MACE-MPA-0 (machine-learned potential) gives Hg5S3Te2 [I-4m2] a G_H of 13.30 GPa, a Young's modulus E in the Hill approximation of 35.90 GPa, a single-crystal elastic constant C11 of 65.96 GPa, a single-crystal elastic constant C12 of 22.29 GPa, a single-crystal elastic constant C13 of 35.01 GPa and a single-crystal elastic constant C33 of 43.47 GPa.

r²SCAN gives Ag2GaBTe3Se [P1] a heat of formation of -0.15 eV/atom.

CHGNet 0.3.0 (machine-learned potential) predicts that Ti3MoCuNi [I4/mmm] (+1% biaxial strain in the (110) plane) has an energy relative to the unstrained structure of 0.870 meV per atom and an average in-plane stress (σ_xx + σ_yy)/2 (tensile > 0) of 0.963 GPa.

BEEF-vdW predicts that GaSb3Se4Te2 [R3m] (+1.6% biaxial strain parallel to (0001)) has a volume of 30.1 A^3/atom.

r²SCAN predicts that NaPtPS4 [I4/mcm] has a volume of 23.8 A^3/atom.

PBEsol gives MoGeSi [C2/m] (remark: without LO-TO splitting) an ω_max(Γ) of 383 cm-1.

HSE06 predicts that LaScCu2Ga2 [P-3m1] (3 GPa) has a theoretical band gap E_g of 0.00 eV.

HSE06 gives Sr3CaSe8 [P2] (+2.4% uniaxial strain along [001], other dimensions held) a theoretical band gap E_g of 1.47 eV.

r²SCAN predicts that CaSiF6 [Fm-3m] (remark: without LO-TO splitting) has an ω_max(Γ) of 717 cm-1.

r²SCAN gives Ta2Li [P21/m] (15 GPa) a maximum first-shell Li–neighbour separation r_max of 3.397 Å and a ΔV/V of -14.47 %.

r²SCAN predicts that LuCuO2 [R-3m] (-1% biaxial strain in the (10-10) plane) has an energy relative to the unstrained structure of 2.695 meV per atom and an average in-plane stress (σ_xx + σ_yy)/2 (tensile > 0) of -3.016 GPa.

WC gives AuSn2 [R-3m] a density of states within about 0.2 eV of the Fermi energy of 0.442 states/eV per atom and a ⟨v_F⟩ of 9.615 10⁵ m/s.

HISS predicts that ScAlN2 [C2/m] has a volume of 11.4 A^3/atom.

HSEsol predicts that PtAl5 [I4/mcm] has a theoretical band gap E_g of 0.00 eV.

HSE06 predicts that Ga3BAsSb2P [Pm] has a heat of formation of -0.11 eV/atom.

PET-MAD-S 1.6 (machine-learned potential) gives TiPt4Al [Cmmm] (+1% biaxial strain parallel to (001)) a lowest zone-center optical phonon frequency (negative if imaginary) of 61.00 cm-1.